wurtzite-structure Al₀.₇₅Sc₀.₂₅N with 16.7% of its cation sites occupied by La, (0001) film at 0% biaxial strain, one quasi-random Al28Sc12La8N48 cell, uniform polarization reversal through the layered hexagonal structure
functional: HSE06 on r2SCAN+rVV10 geometries
remark: not checked against measurements
switching barrier: 306.7 meV per formula unit

pristine (111) face of Cu₂O, ordered monolayer of the phosphonic acid C11H25O4P (R-PO(OH)2 → RPO3H* + H*, R = 11-hydroxyundecyl, H* on a surface anion), 4.84 molecules per nm², 3 per cell
functional: rev-vdW-DF2
remark: not checked against measurements; a non-stoichiometric surface may be more stable; not every molecule is bonded to the surface; protons moved, so the layer isn't quite the equation's product; includes a rearrangement of the surface
reaction energy per molecule (from the uncoated surface and the gas, negative if favourable): -2.90 eV
reaction energy per area (from the uncoated surface and the gas, negative if favourable): -14.0 eV/nm²

single Zr atom on freestanding 1H-phase NbS₂ monolayer with two S vacancies on opposite faces at nearest sites
functional: rev-vdW-DF2
remark: the same calculation in r2SCAN+rVV10 missed its lab check
energy relative to the free atom (at the transition state for passing through): -5.68 eV
energy relative to bulk Zr (at the transition state for passing through): 0.67 eV
energy relative to an adatom on the pristine sheet (at the transition state for passing through): 2.34 eV

the gas-phase reaction Sn(OEt)4 + HF → SnF(OEt)3 + EtOH
functional: ωB97M(2)//PBE0-D3(BJ)
remark: not checked against measurements
reaction enthalpy at 298 K: -26.4 kJ/mol

Ta (Im-3m, No. 229), isolated 1.17 nm thick (110) slab, 5 atomic layers, with 6.5 O atoms/nm² adsorbed in an ordered layer on the top face, 300 K, current along [1-1-1]
functional: PBEsol on rescaled r2SCAN geometries
remark: not checked against measurements
ballistic conductance per width: 15.5 G₀/nm
ballistic conductance per cross-sectional area: 1.03 ×10¹⁵ S/m²
ratio to the bulk's ballistic conductance per area: 0.574
ratio to the bulk's conductivity (at the same constant relaxation time): 0.319
ratio to the clean film's ballistic conductance (along the same crystal direction): 0.775

wurtzite Al0.75Sc0.25N with Gd on 8.33% of the cation sites, stress-free, one quasi-random Al32Sc12Gd4N48 cell, uniform polarization reversal through the layered hexagonal structure
functional: r2SCAN+rVV10
remark: not checked against measurements
switching barrier: 141.3 meV per formula unit
energy of the reversed state relative to the start, with the dopants left in place: 15.9 meV per formula unit

EtSH adsorbed on amorphous InGaZnO4 with 6.9 OH per nm², coverage 0.86 per nm², intact
functional: ωB97M-V//r2SCAN+rVV10
remark: not checked against measurements; one small patch, and a learned potential made the glass; the surface is metastable, as it has a lower form
adsorption energy (negative if bound): -0.75 eV

HfF₄ + SiH₂ → Hf(SiH₂F)F₃ (insertion, gas phase)
functional: transition-state theory with Eckart tunneling on ωB97M-V//ωB97X-D3(BJ)
remark: this method missed its lab check on rates; in ωB97M-V at 300 °C it's limited by collisions, so only an upper bound; overstated, as the saddle lies below the reactants; may be far slower at low pressure
log10 of the reaction probability per collision (100 °C, high-pressure limit): 0.0
log10 of the reaction probability per collision (200 °C, high-pressure limit): 0.0
log10 of the reaction probability per collision (300 °C, high-pressure limit): 0.0
log10 of the reaction probability per collision (400 °C, high-pressure limit): 0.0